Simulation summary

compound; system; method; remark; result; experiment
bare W(110) surface; "(tert-butylimido)tris(dimethylamido)tantalum adsorbed on a full inhibitor layer of aniline (bound by aniline → C6H6N* + ½ H2; 2.0 per nm²), less one molecule per cell,, 1.48 nm² supercell, gas pressure 10 Pa"; transition-state theory on r2SCAN+rVV10; "not checked against measurements; with estimated vibrations"; log10 of the equilibrium fractional coverage by the intact molecule, ignoring reactions (250 °C) 0.0; -
3C-SiC; Be_Si, ground-state structure at each charge state q; r2SCAN; "the spin is unsure; not checked against measurements"; "transition level above valence band (0/-1) 0.24 eV; pressure coefficient of the transition level's height above the valence band (0/-1) 2 meV/GPa; pressure coefficient of the transition level's depth below the conduction band (0/-1) -5 meV/GPa"; SiC (6H, P63mc): defect level above the valence band 0.4 eV (for Be, acceptor, first level, thermal ionisation)
amorphous In-Ga-Zn-O (In:Ga:Zn = 5:1:6); Zn atom (bonded to 5 O at 2.02 to 2.22 Å), pristine, quenched model 2; r2SCAN with semicore states; "such values missed their lab check; a learned potential made the glass"; quadrupole coupling C_Q of ⁶⁷Zn 26.3 MHz; -
reaction Ti(N(CH3)2)2(NH2)Cl2* → Ti(N(CH3)2)2(HCl)(NH)Cl* on N/Ti-terminated TiN(100); -; harmonic transition-state theory on RPBE//rev-vdW-DF2; only an estimate, as no saddle converged; "log10 of the forward rate constant in s⁻¹ (200 °C) 0.2; log10 of the forward rate constant in s⁻¹ (300 °C) 2.7; log10 of the forward rate constant in s⁻¹ (400 °C) 4.4; log10 of the backward rate constant in s⁻¹ (300 °C) 12.3"; -